Q: What does rev-vdW-DF2 give for the decomposition of adsorbed Mo(HCl)NCl2 to adsorbed MoNCl2 and HCl over the Mo/N-terminated (001) surface of β-Mo2N?
A: The Mo-Cl bond length in the transition state (breaking bond) is 3.80 Å, the TS imaginary mode frequency with a frozen slab (absolute value) is 54 cm-1, the Q_ads^TS (Bader, net) is -1.03 e and the ΔE_ZPE‡ for the forward reaction is 0.00 eV.

Task: estimate the rev-vdW-DF2 result for MoCl5* + SiH3* → MoCl4* + SiH3Cl* on Mo3Si(110) (Si termination) (remark: close to its periodic image, so may depend on the cell's size).
Answer: Mo-Cl bond length in the transition state (breaking bond) 3.16 Å, chlorine-silicon distance in the activated complex (bond being formed) 2.60 Å, TS imaginary mode frequency with a frozen slab (absolute value) 143 cm-1, Q_ads^TS (Bader, net) -1.55 e and ΔE_ZPE‡ for the forward reaction 0.03 eV

Q: What does rev-vdW-DF2 give for the reaction MoO2Cl2* + Al* → MoO2Cl* + AlCl* on the Mo(110) surface (remark: the barrier may be too low, as DFT didn't follow the whole path)?
A: The Mo-Cl bond length in the transition state (breaking bond) is 3.08 Å, the chlorine-aluminum distance in the activated complex (bond being formed) is 3.02 Å, the TS imaginary mode frequency with a frozen slab (absolute value) is 51 cm-1, the Q_ads^TS (Bader, net) is -1.92 e and the ΔE_ZPE‡ for the forward reaction is -0.01 eV.

Q: What does rev-vdW-DF2 give for the reaction MoO2Cl2* + SiH3* → MoO2Cl* + SiH3Cl* on Mo/Si-terminated tetragonal MoSi2(110)?
A: The Mo-Cl bond length in the transition state (breaking bond) is 3.02 Å, the chlorine-silicon distance in the activated complex (bond being formed) is 2.78 Å, the TS imaginary mode frequency with a frozen slab (absolute value) is 116 cm-1, the Q_ads^TS (Bader, net) is -1.32 e and the ΔE_ZPE‡ for the forward reaction is -0.02 eV.